Calculated properties

r²SCAN predicts that Fe1 O6 Sb1 Y1 (space group C2) has an E_form of -2.18 eV/atom.
r²SCAN predicts that Lu2V2O7 (space group C2/m) has an E_form of -3.21 eV/atom.
r²SCAN gives Tm4Pd3Ge (thulium palladium germanide) (space group Pmm2) an E_form of -0.99 eV/atom.
r²SCAN predicts that Ru3ZnSi2 (ruthenium zinc silicide) (space group P-3m1) has an E_form of -0.50 eV/atom.
r2SCANh gives tetragonal strontium stannate an E_form of -2.47 eV/atom.
r²SCAN gives the V-Cr compound VCr8 (space group I4/mmm) an E_form of 0.01 eV/atom.
r²SCAN predicts that TlLaSe2 (thallium lanthanum selenide) (space group R-3m) has an E_form of -1.67 eV/atom.
r²SCAN predicts that Co13Ni16 (space group I-43m) has an E_form of 0.06 eV/atom.
r2SCAN+rVV10 predicts that Rb2Te3 (rubidium telluride) (space group Pnma) has an E_form of -0.87 eV/atom.
r2SCAN+rVV10 predicts that Mg2TiN2 (magnesium titanium nitride) (space group P-3m1) has an E_form of -1.23 eV/atom.
rev-vdW-DF2 gives CClF3 (space group Cmc21) an E_form of -1.48 eV/atom.
r²SCAN predicts that MgHgZn2S4 (magnesium mercury zinc sulfide) (space group I-4) has an E_form of -0.95 eV/atom.
r²SCAN gives Co2Sn3Te3 (cobalt tin telluride) (space group R-3) an E_form of -0.21 eV/atom.
r²SCAN gives the Ta-W-Ir compound Ta6W5Ir (space group C2/m) an E_form of -0.24 eV/atom.
r²SCAN predicts that Ca122 (space group I4/mmm) has an E_form of -0.58 eV/atom.
r2SCAN+U predicts that LiNiBO3 (space group P-6) has an E_form of -2.13 eV/atom.